Calculated properties

With transition-state theory on optB88-vdW//r2SCAN+rVV10, we obtain for the reaction CH3O3S* → CH3O2S* + O* at a full inhibitor layer of methanesulfonic acid (bound by MeSO3H → CH3SO3* + ½ H2; 5.6 per nm²) on bare TiN(100) (1.78 nm² cell) (remark: r2SCAN+rVV10 missed its lab check on layers' densities and losses; faster ways of decomposing weren't searched; the product can fall back, so it assumes a further step that takes 1 s; the products may lie far above their lowest places; with estimated vibrations) a log10 of the net rate per site in s⁻¹, ignoring competing reactions (150 °C) of -15.0, a log10 of the net rate per site in s⁻¹, ignoring competing reactions (250 °C) of -12.1, a log10 of the net rate per site in s⁻¹, ignoring competing reactions (350 °C) of -10.1 and a log10 of the net rate per site in s⁻¹, ignoring competing reactions (450 °C) of -8.7.
With transition-state theory on rev-vdW-DF2//r2SCAN+rVV10, we obtain for the reaction HfI4 → HfI3* + I* at a full inhibitor layer of butylphosphonic acid (bound by BuPO3H2 → PC4H10O3* + ½ H2; 5.4 per nm²) on clean Cu(111) surface (at a gas pressure of 10 Pa, in a 1.48 nm² simulation cell) (remark: not checked against measurements; a higher saddle may lie on the way; a surface atom is drawn up, over an unknown barrier; an inhibitor lifts off the surface, over an unknown barrier; an unconfirmed saddle; includes a rearrangement of the surface; the inhibitors move aside, over an unknown barrier; with estimated vibrations) a Arrhenius activation energy of the reaction from the adsorbed state (250 °C) of 0.29 eV, a log10 of the rate constant of the reaction from the adsorbed state in s⁻¹ (250 °C) of 9.9 and a log10 of the forward rate per site in s⁻¹, ignoring the reverse reaction (250 °C) of -1.8.
With transition-state theory on r2SCAN+rVV10, we obtain for MoCl5 adsorbed on a full inhibitor layer of butanethiol (bound by BuSH → C4H9S* + ½ H2; 6.1 per nm²) on clean W(110) surface (at a gas pressure of 10 Pa, in a 1.48 nm² simulation cell) (remark: not checked against measurements; each molecule is taken to wait as the bound ion; the adsorbed precursor is ionized, so this holds only at about one per cell; with estimated vibrations) a log10 of the equilibrium fractional coverage by the intact molecule, ignoring reactions (400 °C) of -1.7.
Calculations on triisobutylaluminium adsorbed on amorphous Si3N4 with 4.3 NH2 and 4.3 NH per nm² (2.33 nm² cell) with transition-state theory on ωB97M-V//r2SCAN+rVV10 (remark: not checked against measurements; one patch of a glass that a learned potential made; the slab has a lower form) yield a Arrhenius activation energy of molecular desorption (250 °C) of 1.98 eV, a log10 of the rate constant of molecular desorption in s⁻¹ (150 °C) of -3.7, a log10 of the rate constant of molecular desorption in s⁻¹ (250 °C) of 0.9, a log10 of the rate constant of molecular desorption in s⁻¹ (350 °C) of 3.9 and a log10 of the rate constant of molecular desorption in s⁻¹ (450 °C) of 6.1.
Calculations on the reaction Ru(tmm)(CO)3 → Ru(tmm)(CO)2* + CO* (Ru(tmm)(CO)3 = tricarbonyl(trimethylenemethane)ruthenium) on Mo(110), with half a layer of O in threefold hollows (2×1) (1.12 nm² cell) with r2SCAN+rVV10 (remark: this method missed its lab check on barriers; a lower, reacted state exists) yield an activation barrier (from the adsorbed state) of 0.55 eV.
Calculations on the reaction C4H11OSi* → CH2* + C3H9OSi* at a full inhibitor layer of methoxytrimethylsilane (bound by SiMe3(OMe) → SiC4H11O* + ½ H2; 2.5 per nm²) on bare Ru(0001) (1.57 nm² cell) with transition-state theory on optB88-vdW//r2SCAN+rVV10 (remark: r2SCAN+rVV10 missed its lab check on layers' densities and losses; an unconfirmed saddle; some of the layer's molecules broke further as it was packed; with estimated vibrations) yield a Arrhenius activation energy of the forward reaction (250 °C) of 0.27 eV, a log10 of the rate constant of the forward reaction in s⁻¹ (250 °C) of 10.9 and a log10 of the forward rate per site in s⁻¹, ignoring the reverse reaction (250 °C) of 10.9.
Calculations on the reaction HfCl4 → HfCl3* + Cl* at a full inhibitor layer of butyltrihydroxysilane (bound by Si(nBu)(OH)3 + OH* → SiC4H11O3* + H2O; 4.2 per nm²), less one molecule per cell, on a-HfO2 with an OH site density of 6.7 sites/nm² (1.19 nm² supercell) with optB88-vdW//r2SCAN+rVV10 (remark: not checked against measurements; one patch of a glass that a learned potential made; the inhibitors move aside, over an unknown barrier; the reference layer relaxed to a lower form; the top may be a constrained point on the way into the layer) yield a transition-state energy (relative to the separated reactants) of -0.76 eV and a shift of the transition-state energy by the inhibitor (inhibited less uninhibited surface, each at its best site) of 1.24 eV.
With optB88-vdW//r2SCAN+rVV10, we obtain for the reaction [C6H6N]* + HfCl4 → Cl* + [C6H6N]HfCl3 at a full inhibitor layer of aniline (bound by aniline → C6H6N* + H*; 2.7 per nm²) on Al2O3 (amorphous, bare surface) (1.11 nm² supercell) (remark: not checked against measurements; one patch of a glass that a learned potential made) a reaction energy (from the separated reactants to the separated products) of 0.41 eV.
Calculations on HfCl4 adsorbed on a full inhibitor layer of (dimethylamino)trimethylsilane (bound by SiMe3(NMe2) + H* → SiC3H9* + C2H7N; 2.3 per nm²) on hydroxylated rutile SnO2(110), with 4.7 terminal OH and 4.7 bridging OH per nm² (1.29 nm² supercell) with optB88-vdW//r2SCAN+rVV10 (remark: not checked against measurements; sensitive to the slab's thickness) yield a molecular adsorption energy (negative if bound) of -0.39 eV.
With rev-vdW-DF2//r2SCAN+rVV10, we obtain for the reaction WF5* + H2 → WHF4* + HF on Cu2O(100) with 5.6 bridging OH per nm² (a model of copper's native oxide), carrying the product of O-H* + WF6 → O-WF5* + HF (1.43 nm² cell) (remark: not checked against measurements) a reaction energy (from the separated reactants to the separated products) of 1.63 eV.
Calculations on H2 adsorbed on amorphous SiO2 with 4.1 OH per nm², carrying the product of O-H* + CoCp(CO)2 → O-Co(CO)2* + CpH (1.45 nm² cell, gas at 10 Pa) with transition-state theory on rev-vdW-DF2//r2SCAN+rVV10 (remark: not checked against measurements; one patch of a glass that a learned potential made; the precursor's own reaction is doubtful; the slab has a lower form) yield a log10 of the equilibrium fractional coverage by the intact molecule, ignoring reactions (250 °C) of -7.1.
Calculations on the reaction [C3H9O3Si]* + MoCl5 → Cl* + [C3H9O3Si]MoCl4* at a full inhibitor layer of trimethoxy(propyl)silane (bound by Si(nPr)(OMe)3 → SiC6H15O3* + ½ H2; 1.4 per nm²), less one molecule per cell, on clean Co(0001) surface (1.47 nm² supercell) with r2SCAN+rVV10 (remark: not checked against measurements; its electronic state is in doubt; other bonds change too) yield a reaction energy (from the separated reactants to the adsorbed products) of -5.75 eV.
With transition-state theory on HSE06-D3(BJ)//r2SCAN+rVV10, we obtain for the reaction O-H* + MoO2Cl2 → O-MoO2Cl* + HCl at a full inhibitor layer of bis(dimethylamino)dimethylsilane (bound by SiMe2(NMe2)2 + H* → SiC4H12N* + C2H7N; 2.0 per nm²), less one molecule per cell, on model native oxide of Mo: a-MoO3, 4.1 OH nm⁻² (at a gas pressure of 10 Pa, in a 1.46 nm² simulation cell) (remark: not checked against measurements; one patch of a glass that a learned potential made; with estimated vibrations) a log10 of the net rate per site in s⁻¹, ignoring competing reactions (250 °C) of 1.8, a log10 of the net rate per site in s⁻¹, ignoring competing reactions (400 °C) of 1.3 and a log10 of the net rate per site in s⁻¹, ignoring competing reactions (550 °C) of 1.0.
Calculations on the reaction Ru(acac)3 → C15H20O6Ru* + H* (by C-H scission; Ru(acac)3 = tris(acetylacetonato)ruthenium) on clean Pt(111) surface (1.67 nm² supercell) with rev-vdW-DF2//r2SCAN+rVV10 (remark: not checked against measurements; its electronic state is in doubt) yield a reaction energy (from the separated reactants to the adsorbed products) of -2.40 eV.
Calculations on H2 adsorbed on a full inhibitor layer of ethanol (bound by EtOH + OH* → C2H5O* + H2O; 3.4 per nm²) on amorphous WO3, OH coverage 4.1 nm⁻² (native WOx model) (1.46 nm² supercell) with rev-vdW-DF2//r2SCAN+rVV10 (remark: r2SCAN+rVV10 missed its lab check on layers' densities and losses; one patch of a glass that a learned potential made) yield a molecular adsorption energy (negative if bound) of -0.10 eV.
Calculations on the reaction pyridine → C5H4N* + H* (by C-H scission, with the H going to the surface's N) on bare cubic TaN(100), distorted (1.54 nm² cell) with optB88-vdW//r2SCAN+rVV10 (remark: r2SCAN+rVV10 missed its lab check on barriers; a structure isn't fully relaxed; its electronic state is in doubt; the ideal slab's distortion is peculiar to this cell) yield an activation barrier (from the adsorbed state) of 1.77 eV and a transition-state energy (relative to the separated reactants) of -0.49 eV.
With transition-state theory on rev-vdW-DF2//r2SCAN+rVV10, we obtain for the reaction O-H* + Hf(NMe2)4 → O-Hf(NMe2)3* + HNMe2 (Hf(NMe2)4 = tetrakis(dimethylamido)hafnium) at a full inhibitor layer of (dimethylamino)trimethylsilane (bound by SiMe3(NMe2) + H* → SiC3H9* + C2H7N; 2.5 per nm²) on amorphous Si2N2O with 1.7 NH2, 3.4 OH and 3.4 NH per nm² (1.18 nm² cell, gas at 10 Pa) (remark: not checked against measurements; from a constrained structure, not a true saddle; its edge-sharing tetrahedra may be unusually reactive; one patch of a glass that a learned potential made; the final products' energy is unknown; the slab has a lower form; with estimated vibrations) a log10 of the net rate per site in s⁻¹, ignoring competing reactions (150 °C) of -56.6, a log10 of the net rate per site in s⁻¹, ignoring competing reactions (250 °C) of -47.5 and a log10 of the net rate per site in s⁻¹, ignoring competing reactions (350 °C) of -41.4.
Calculations on an inhibitor layer of aniline (bound by aniline + OH* → C6H6N* + H2O) on (3 OH + 1 H2O) per 4 top Ga atoms on GaN(0001) (1.05 nm² supercell) with rev-vdW-DF2//r2SCAN+rVV10 (remark: r2SCAN+rVV10 missed its lab check on layers' densities and losses; sensitive to the site; some protons have moved; the slab has a lower form; this layer may not form) yield a saturation coverage (until sites run out or further molecules gain over 0.5 eV less than the first) of 2.9 molecules per nm².
Calculations on the reaction C4H9S* → C4H8 + SH* at a full inhibitor layer of butanethiol (bound by BuSH → C4H9S* + ½ H2; 5.7 per nm²) on clean Ir(111) surface (1.59 nm² supercell) with transition-state theory on r2SCAN+rVV10 (remark: this method missed its lab check on layers' densities and losses; a structure isn't fully relaxed; the loss may only thin the layer; with estimated vibrations) yield a log10 of the net rate per site in s⁻¹, ignoring competing reactions (150 °C) of -4.8, a log10 of the net rate per site in s⁻¹, ignoring competing reactions (250 °C) of -1.4, a log10 of the net rate per site in s⁻¹, ignoring competing reactions (350 °C) of 1.0 and a log10 of the net rate per site in s⁻¹, ignoring competing reactions (450 °C) of 2.6.
Calculations on the reaction C2H3O2* + H2O → AcOH + OH* at a full inhibitor layer of acetic acid (bound by AcOH → C2H3O2* + H*; 3.2 per nm²) on bare (001) face of TiSi2 in the C54 structure (Strukturbericht notation) (1.57 nm² supercell) with rev-vdW-DF2//r2SCAN+rVV10 (remark: r2SCAN+rVV10 missed its lab check on layers' densities and losses; the slab has a lower form) yield a transition-state energy (relative to the separated reactants) of -0.10 eV, a reaction energy (from the separated reactants to the adsorbed products) of -0.32 eV, a reaction energy (from the separated reactants to the separated products) of 1.01 eV and a desorption energy of the gaseous product of 1.33 eV.
With transition-state theory on optB88-vdW//r2SCAN+rVV10, we obtain for the reaction MoO2Cl2 → MoOCl2* + O* on clean NiSi(010) facet (space group No. 62 in the Pnma setting, shortest lattice vector b) (at a gas pressure of 10 Pa, in a 1.13 nm² simulation cell) (remark: r2SCAN+rVV10 missed its lab check on sticking probabilities; a structure isn't fully relaxed; includes a rearrangement of the surface; other bonds change too; the adsorbed molecule has a nearly broken bond; the product can fall back, so it assumes a further step that takes 1 s; the slab has a lower form) a log10 of the net rate per site in s⁻¹, ignoring competing reactions (150 °C) of -12.9, a log10 of the net rate per site in s⁻¹, ignoring competing reactions (250 °C) of -10.6, a log10 of the net rate per site in s⁻¹, ignoring competing reactions (350 °C) of -9.0 and a log10 of the net rate per site in s⁻¹, ignoring competing reactions (450 °C) of -7.9.
Calculations on the reaction Mo(CO)6 → Mo(CO)5* + CO* on bare WC(0001), ending in W (0.88 nm² cell, gas at 10 Pa) with transition-state theory on rev-vdW-DF2//r2SCAN+rVV10 (remark: this method missed its lab check on sticking probabilities; a lower path may exist; with estimated vibrations) yield a log10 of the rate constant of the reaction from the adsorbed state in s⁻¹ (250 °C) of -29.3.
Calculations on the reaction Si-H* + Mo(PhEt)2 → Si-Mo(PhEt)(PhEt·H)* (Mo(PhEt)2 = bis(ethylbenzene)molybdenum) on hydrogen-terminated 4H-SiC(0001) surface with one H bonded to each topmost Si (0.98 nm² supercell) with r2SCAN+rVV10 (remark: on the hexagonally stacked one of this polytype's two terraces; other bonds change too) yield a length of the new H-C bond in the product of 1.24 Å and a length of the new Mo-Si bond in the product of 2.57 Å.
With transition-state theory on optB88-vdW//r2SCAN+rVV10, we obtain for the reaction [C4H10O3P]* + Ru(tmm)(CO)3 → [C4H10O3P]Ru(tmm)(CO)2* + CO (Ru(tmm)(CO)3 = tricarbonyl(trimethylenemethane)ruthenium) at a full inhibitor layer of butylphosphonic acid (bound by BuPO3H2 → PC4H10O3* + H*; 2.8 per nm²) on OH-terminated wz-CoO(0001), 5.7 bridge-bonded OH per nm², a model for cobalt's native oxide (at a gas pressure of 10 Pa, in a 1.40 nm² simulation cell) (remark: not checked against measurements; an unconfirmed saddle; this method nearly closes the oxide's gap; with estimated vibrations) a Arrhenius activation energy of the reaction from the adsorbed state (250 °C) of 1.70 eV, a log10 of the rate constant of the reaction from the adsorbed state in s⁻¹ (250 °C) of -3.4, a log10 of the reverse rate constant in s⁻¹ (250 °C) of 9.3 and a log10 of the reaction probability per collision (250 °C) of -13.8.